{"formula": "tetragonal NaSe2 (sodium tetraselenide)", "sg": "I-42d", "xc": "r²SCAN+rVV10", "ab-plane effective electron mass [m_e]": 1.7, "electron effective mass along [001] [m_e]": 2.7}